First-principles data

CSi₂ (space group C2/m, no. 12) by hybrid DFT (HSE06) => calculated Eg 0.00 eV
KCaSb (space group P4/nmm, no. 129) by AM05 => calculated Eg 1.55 eV
In2Al2N3Sb (space group Cm) by hybrid DFT (HSE06) => calculated Eg 0.00 eV
LuSbO4 (space group P21/c) by hybrid DFT (HSE06) => calculated Eg 3.91 eV
ScZrSnN (space group P-3m1) by HSE12+SOC => calculated Eg 0.00 eV
BaLaZn2Sb2 (space group P-3m1) by hybrid DFT (HSE06) => calculated Eg 0.00 eV
HfTi2In (space group P4/mmm) by DFT (r2SCAN) => calculated Eg 0.00 eV
ZrPtIn₅ (space group P4/mmm, no. 123) by DFT (r2SCAN) => calculated Eg 0.00 eV